First-principles data

We ran r2SCAN + harmonic transition-state theory on a Si dangling bond back-bonded to three O atoms near the interface of SiO2 on Si0.5Ge0.5(001) strained to Si (3.6 Å into the amorphous SiO2 from interface 2, total charge 0, reaction: Si-F + H2O → Si-OH + HF) (remark: one path at one site in one model; the products have a lower arrangement; only H's modes are counted; no tunnelling; not checked against measurements) and found that its kinetic isotope effect on the reverse rate constant, k_H/k_D, at 125 °C is 3.0 and its kinetic isotope effect on the reverse rate constant, k_H/k_D, at 400 °C is 2.1.